Computed values

DFT-r2SCAN run on Ba3SrO4 in Amm2, (010) surface finished: surface energy per unit area = 0.58 J/m2